Calculated properties

With r2SCAN, we obtain for orthorhombic Tb$_2$Ru$_3$Ge$_5$ in Ibam a Ge 4p PDOS per atom integrated over occupied states of 2.7 and a normalized first moment of the occupied Ge 4p projected density of states about E$_F$ of -3.73 eV.